First-principles data

According to scalar-relativistic ωB97M-V, an isolated pair of neutral P and Nb atoms (lowest electronic state found, relative to the separate atoms) (remark: not checked against measurements) has a potential energy of interaction with the atoms 1.8 Å apart of -1.621 eV and a potential energy of interaction with the atoms 2 Å apart of -3.424 eV. According to HSE, Cu on Si's site in alpha-quartz SiO2 in P3221 (charge -2, spin 1/2, about C2 symmetry, nucleus: Si with 4 O at 1.55 to 1.65 Å, 3.12 Å from the atom with the most spin, mean of 2 alike) has a N↑ − N↓ in the atom's Voronoi cell of 0.003 electrons, a PAW-sphere p spin population of the atom of 0.001 electrons and a d contribution to the site's PAW-sphere spin magnetisation of 0.002 electrons. According to optB88-vdW//rev-vdW-DF2, the (10-11) surface of TaSi2 in P6422 (outer planes as cut: TaSi/Ta/TaSi/Si at depths of 0.0/0.6/1.2/1.7 Å) (remark: not checked against measurements) has a surface energy σ (at mid-range chemical potentials) of 2.63 J/m2. At the r²SCAN level, the antipolar Pbca phase of ZrO₂ with 12.5% cation-site Al and 6.25% anion-site F substitution (fully relaxed, single Zr₂₈Al₄O₆₀F₄ SQS) (remark: not checked against measurements) shows a shortest edge length of the pseudo-cubic unit cell of 5.037 angstrom, an intermediate pseudocubic lattice parameter of 5.078 angstrom and a max(apc, bpc, cpc) of 5.249 angstrom.